DFT results

Task: estimate the r2SCAN+rVV10 result for CdCu2SiTe2Se2 (Fmm2, no. 42) (remark: with most of the surface rearranged).
Answer: elongation of the Wulff polyhedron 1.01

Task: estimate the r2SCAN result for the (10-10) surface of TlPdEr (P-62m, no. 189).
Answer: surface energy γ 1.16 J/m²

Q: What does r2SCAN+rVV10 give for Ge3As2Te6 (R-3m) (no spin)?
A: The theoretical density is 6.24 g/cm³, the cohesive energy per atom is 3.05 eV/atom and the DOS at E_F is 0.048 per eV per atom.
In experiments on Ge3As2Te6 (trigonal, R-3m), the density is 6.29 g/cm³ (X-ray density).

Q: What does r2SCAN give for Pt2Te3 (R-3m, no. 166)?
A: The theoretical bandgap is 0.00 eV.